compound & symmetry & system & measured & theory & remark & result \\
\hline
ScOI & - & S substituting for O (site 2 of 2) in a sheet, 1 in 8 & - & SCAN+rVV10 & doubtful & ionization potential 6.2 eV \\
V4W & R-3m & (0001) surface, 13.0 Å film & - & r²SCAN & - & surface energy 3.1 J/m² \\
TiRh2Ni & P4/mmm & Pd substituting for Ni, 1 in 8 & - & LDA & - & density of states within about 0.4 eV of the Fermi level 0.910 states/eV per atom \\
BaIrPdIn2 & P4/nmm & (100) surface, 9.3 Å film & - & LDA & doubtful: it includes the strain energy of another functional's geometry & surface energy 1.1 J/m² \\
Mo3Al2C & P4132 & (001) surface, 5.1 Å film & - & HSE06 & doubtful: it includes the strain energy of another functional's geometry & surface energy 2.7 J/m² \\
NbPt9Zn2 & P4/mmm & Li substituting for Zn, 1 in 4 & - & r²SCAN & - & lattice constant a 3.922 Å; lattice constant c 11.68 Å; mean distance from the doped site to its 12 nearest neighbours 2.760 Å; change in volume per atom -0.503 % \\
rhombohedral Sc$_{2}$PBi (11$\bar{2}$0) surface & R$\bar{3}$m & 3.8 Å film & - & HSE06 & - & calculated smallest direct gap 1.317 eV \\
tetragonal RhCr (110) surface & P4/mmm & 9.2 Å film & - & r²SCAN & - & density of states within about 0.2 eV of the Fermi level 1.111 states/eV per atom; spin polarisation near the Fermi level 58.64 %; largest spin moment on one atom 3.633 μB \\
hexagonal ZnTe & P6$_{4}$22 & Br$_\text{Te}$, 1 in 12 & undoped ZnTe (F-43m): band gap 2.26 eV (298 K) & PBEsol & - & calculated widest gap near the Fermi level 0.551 eV; calculated gap between filled and empty levels 0.000 eV \\
monoclinic Bi$_{3}$AsS$_{3}$ (010) surface & P2$_{1}$/m & 10.3 Å film & - & r²SCAN & - & surface energy 0.5 J/m² \\
hexagonal GaMg$_{2}$ (10$\bar{1}$0) surface & P$\bar{6}$2m & 13.4 Å film & - & r²SCAN & - & mean distance to the nearest neighbour 2.805 Å; distance between the film's outermost nuclei 11.73 Å; shortest distance between two atoms 2.753 Å \\
monoclinic NiPd$_{2}$CoGe$_{8}$ & C2 & - & - & PET-OMat-S (machine-learned potential) & - & volume 16 Å³ per atom \\